First-principles data

According to PET-OMat-S (machine-learned potential), Hf substituting for In in InAlSb2 (Pmm2) (1 in 8) (remark: doubtful) has a substitutional energy of -0.09 eV. At the r2SCAN level, a Ga atom occupying a Sn lattice site (Ga_Sn) in copper iron tin sulfide (No. 42) (1-in-4 replacement) (remark: doubtful: it includes the strain energy of another functional's geometry) shows a substitutional energy of -0.95 eV. At the PET-MAD-S 1.6 (machine-learned potential) level, Al substituting for Ge in LaCu2Ge2 (I4/mmm) (1 in 10) shows a substitutional energy of 0.40 eV. According to SevenNet-0 (machine-learned potential), a Fe atom occupying a W lattice site (Fe_W) (site 1 of 2) in ordered W₀.₇₅Mo₀.₂₅Si₂ (No. 65) (1-in-9 replacement) has a substitutional energy of 0.72 eV.